Computed values

| Crystal | Symmetry | Method | V/N [A^3/atom] |
|---|---|---|---|
| BaSbI | P4/nmm | r2SCAN+rVV10 | 37.0 |